Computed values

r2SCAN meta-GGA run on Nb₆GaGe (space group Pm-3) finished: V/N = 17.1 Å³/atom
BEEF-vdW run on TiTa₆Nb₂ (space group P-3m1) finished: V/N = 18.2 Å³/atom